First-principles data

- cubic perovskite CsCdF₃, (001) in-plane biaxial strain of -0.8%: DFT-PBEsol elastic strain energy 0.357 meV per atom, average in-plane normal stress (+ tensile, − compressive) -1.141 GPa
- HfTiS₂Se₂, ultrathin sheet, under an in-plane biaxial strain of +6%: PET-OMat-S (machine-learned potential) elastic strain energy 62.20 meV per atom, average in-plane stress σ_2D (+ tensile, − compressive) 3.894 N/m
- B2 RbCl, +3.6% strain applied along the [110] axis: DFT-PBE elastic strain energy 1.842 meV per atom, σ (uniaxial, tension positive) 0.504 GPa
- W₄MoN₅ (Amm2, #38), uniaxial [010] strain of +2%, laterally clamped: DFT-PBE (remark: doubtful) elastic strain energy 7.668 meV per atom
- Bi₃Sb₃SeS₂Te₆, ultrathin sheet, under an in-plane biaxial strain of -1.6%: DFT (LDA) elastic strain energy 4.162 meV per atom, average in-plane stress σ_2D (+ tensile, − compressive) -1.395 N/m
- HfMoN₂ (P-6m2, #187), (10-10) in-plane biaxial strain of +0.8%: MACE-MPA-0 (machine-learned potential) elastic strain energy 2.384 meV per atom, average in-plane normal stress (+ tensile, − compressive) 4.268 GPa
- Ba2BiSbO6 (R-3), +1.6% biaxial strain in the (10-10) plane: WC elastic strain energy 0.879 meV per atom, average in-plane normal stress (+ tensile, − compressive) 1.607 GPa
- Cs₂SnI₆ double perovskite, +1% strain applied along the [001] axis: PET-OMAD-S+D3(BJ) (machine-learned potential) elastic strain energy 0.208 meV per atom, σ (uniaxial, tension positive) 0.169 GPa
- Cd₈SSe₇ (Pm, #6), [100], [001] shear strain component = +6.75%: Stillinger-Weber (force field) elastic strain energy 11.62 meV per atom, shear stress 2.009 GPa
- α-Si₃N₄, (11-20) in-plane biaxial strain of +1.5%: PET-OMat-S (machine-learned potential) elastic strain energy 6.516 meV per atom, average in-plane normal stress (+ tensile, − compressive) 6.606 GPa
- Mg₂TiGeO₆ (R3, #146), -1.6% strain applied along the [0001] axis: DFT-PBEsol elastic strain energy 2.064 meV per atom, σ (uniaxial, tension positive) -3.832 GPa
- zincblende ZnS, -0.8% strain applied along the [110] axis: SevenNet-l3i5 (machine-learned potential) elastic strain energy 0.335 meV per atom, σ (uniaxial, tension positive) -0.662 GPa
- InCu₇O₄ (C2/m, #12), (001) in-plane biaxial strain of +0.75%: DFT-r2SCAN elastic strain energy 0.125 meV per atom, average in-plane normal stress (+ tensile, − compressive) 0.328 GPa
- In₂GaAlN₄ (Cm, #8), (001) in-plane biaxial strain of +2%: GFN1-xTB (tight binding) elastic strain energy 4.779 meV per atom, average in-plane normal stress (+ tensile, − compressive) 2.493 GPa
- hexagonal ReB₂, -2% strain applied along the [1-100] axis: PET-OMat-S (machine-learned potential) elastic strain energy 7.874 meV per atom, σ (uniaxial, tension positive) -13.78 GPa
- Ge₂SnSiO₈ (Immm, #71), under biaxial strain of -2.4% in the (010) plane, other dimensions fixed: rigid-ion Morse (force field) elastic strain energy 24.60 meV per atom, average in-plane normal stress (+ tensile, − compressive) -17.77 GPa
- ZrTiO4 (I-4m2), -1.6% biaxial strain in the (001) plane: DFT-PBE elastic strain energy 5.357 meV per atom, average in-plane normal stress (+ tensile, − compressive) -3.946 GPa
- Ge₂SbGaTe₅ (P3m1, #156), under biaxial strain of +3% in the (0001) plane, other dimensions fixed: rev-vdW-DF2 elastic strain energy 14.18 meV per atom, average in-plane normal stress (+ tensile, − compressive) 2.538 GPa
- RhCuAl4 (I422), +2% uniaxial strain along [001], other dimensions held: PET-OMAD-S (machine-learned potential) elastic strain energy 3.079 meV per atom, σ (uniaxial, tension positive) 3.174 GPa
- Sr2ZrSnO6 (I4/m), -2.4% biaxial strain in the (100) plane, other dimensions held: DFT-PBEsol (remark: doubtful) elastic strain energy 21.12 meV per atom
- Sr₃TiMoO₇ (I4mm, #107), +0.8% strain applied along the [100] axis: PET-OMat-S (machine-learned potential) elastic strain energy 0.431 meV per atom, σ (uniaxial, tension positive) 1.214 GPa
- 4H-Ge (P63/mmc), -3% biaxial strain in the (10-10) plane: Tersoff (force field) elastic strain energy 23.76 meV per atom, average in-plane normal stress (+ tensile, − compressive) -5.856 GPa
- HfTiSi₄ (Amm2, #38), -1% strain applied along the [100] axis: MACE-MPA-0 (machine-learned potential) elastic strain energy 1.278 meV per atom, σ (uniaxial, tension positive) -2.685 GPa
- CsRbSiBrI5 (Imm2), +2.4% biaxial strain in the (001) plane, other dimensions held: DFT-r2SCAN elastic strain energy 2.915 meV per atom, average in-plane normal stress (+ tensile, − compressive) 0.469 GPa